## AlP (P42/mnm)
PET-OMat-S (machine-learned potential) results
volume: 21.9 Å³ per atom